Computed values

Compound; Case; Method; Remark; ¹³C isotropic hyperfine parameter a_iso [MHz]; Dipolar ¹³C hyperfine coupling constant T (A∥ = a_iso + 2T) [MHz]
4H-SiC; Ga–S complex (Ga(Si)–S(C)), 4H polytype, charge 0, spin 1/2, on the hexagonal site of C and the hexagonal site of Si, about C1 symmetry, nucleus: C with 4 Si at 1.84 to 1.89 Å, 1.84 Å from the atom with the most spin; PBEsol on HSE06 geometries; "may not be the lowest state of this charge; the cell is far too small for this state; sensitive to the k-mesh; rough, as it's sensitive to the k-mesh"; 40.2; -0.29